| compound | space group | theory | calculated band gap [eV] |
|---|---|---|---|
| Be₃Zn₂SeTe₄ | R3m | HSE06 | 2.13 |
| Cd₂Mg₂SeS₃ | C2 | GLLB-SC | 3.74 |